Simulation summary

We ran r2SCAN on cubic Si [Fd-3m] ((111)[11-2] shear superimposed on a constant hydrostatic tensile stress of 2 GPa, other stress components relaxed, stress and strain relative to the hydrostatic state) and found that its strain along the plane normal under 42% shear is -1.8 % and its strain along the plane normal under 45.5% shear is -2.4 %.
We ran r2SCAN on cubic Ge [Fd-3m] (fully relaxed (111)[11-2] shear deformation) and found that its strain along the plane normal under 21% shear is 0.4 %, its strain along the plane normal under 24.5% shear is 0.4 %, its strain along the plane normal under 28% shear is 0.3 %, its strain along the plane normal under 31.5% shear is 0.1 %, its strain along the plane normal under 35% shear is -0.2 % and its strain along the plane normal under 38.5% shear is -0.5 %.
When an ordered alloy with In on 1 of 2 Ga sites in GaN [P63mc] (wurtzite structure, neutral GaInN2 cell of symmetry P3m1, In fills whole (0001) planes, in shear on (10-10) along [-12-10], other stresses relaxed) is calculated with r2SCAN, the strain along the plane normal under 1.4% shear is 0.0 %, the strain along the plane normal under 3.5% shear is 0.1 %, the strain along the plane normal under 7% shear is 0.4 %, the strain along the plane normal under 10.5% shear is 0.9 %, the strain along the plane normal under 14% shear is 1.5 % and the strain along the plane normal under 17.5% shear is 2.1 %.
We ran r2SCAN on cubic Ta [Im-3m] (fully relaxed (123)[11-1] shear deformation) and found that its strain along the plane normal under 24.5% shear is 0.9 %, its strain along the plane normal under 24.9% shear is 1.0 %, its strain along the plane normal under 25.4% shear is 1.2 % and its strain along the plane normal under 26.2% shear is 1.6 %.